First-principles data

BaAsF (Cmcm), +1% biaxial strain in the (001) plane / DFT (PBEsol) (remark: doubtful) / DOS within ~0.2 eV of EF: 0.163 states/eV per atom
Au-Cu compound AuCu (Pm-3m, No. 221) / hybrid DFT (HSE06) (remark: without LO-TO splitting) / ω_max(Γ): 174 1/cm
LaBN2 (R-3m, No. 166), biaxial ε∥ = -0.75%, (10-10) plane / DFT (PBEsol) (remark: without LO-TO splitting) / ω_max(Γ): 1693 1/cm
Cd3Be3S5Te (P3m1) / r2SCAN+D4 (remark: doubtful: it includes the strain energy of another functional's geometry) / E_form: -0.8 eV per atom
Pb2SnSTeSe (C2) / RPA@r2SCAN (remark: doubtful: the cell and its end members may not have kept one structure) / enthalpy of mixing ΔH_mix from the Imm2 end members Pb2SnSSe2 and Pb2SnSTe2: 15.74 meV/atom
aluminium phosphide (P42/mnm, No. 136) / sX-LDA / V/N: 21 Å3/atom
TiSnTaSe6 (P3m1), +1% biaxial strain in the (10-10) plane / rVV10 / lowest zone-center optical phonon frequency (negative if imaginary): 17.30 1/cm
tungsten chromium silicide (W2Cr3Si) (Amm2, No. 38) / DFT (r2SCAN) / lowest zone-center optical phonon frequency (negative if imaginary): 157.5 1/cm